Calculated properties

CaNiAl (Pnma); r²SCAN; mean Bader basin volume V_Bader of Ca 13.7 Å3; mean Bader basin volume V_Bader of Ni 26.6 Å3; mean Bader basin volume V_Bader of Al 15.4 Å3
LaRu2Ga3 (P6/mmm); r²SCAN; La 5d partial density of states at the Fermi level per eV per La atom 0.90; La 4f partial density of states at the Fermi level per eV per La atom 0.11; Ru 4d partial density of states at the Fermi level per eV per Ru atom 1.32; Ga 4s partial density of states at the Fermi level per eV per Ga atom 0.025; Ga 4p partial density of states at the Fermi level per eV per Ga atom 0.31
La6RuAu2 (P21/c); r²SCAN; plasma frequency ωp 1.69 eV; Fermi velocity vF (rms) 1.95 ×10⁵ m/s; ρ0 × λ 35.8 ×10⁻¹⁶ Ω m²; minimum plasma energy ħω_p 1.59 eV; largest principal plasma frequency 1.78 eV; figure of merit ρλ along the optimal transport axis 31.8 ×10⁻¹⁶ Ω m²
AgZnAl (Imm2); r²SCAN; volume per atom 15.8 Å^3/atom
FrVTe2 (C2/c); r2SCAN+rVV10; mean Bader basin volume V_Bader of Fr 45.6 Å3; mean Bader basin volume V_Bader of V 14.1 Å3; mean Bader basin volume V_Bader of Te 51.4 Å3
Mg2NiO3 (P-3m1); HSE; calculated minimum direct energy gap 5.34 eV
Y3Nb2Al9 (Immm); r²SCAN; CIELAB lightness L* 77; CIELAB red-green coordinate a* -1; b* (CIELAB color) 1; chroma (C*ab) 1
CaScBi (I4/mmm); HSE; maximum magnitude of the atomic-sphere moment μ(Sc) 0.49 μ_B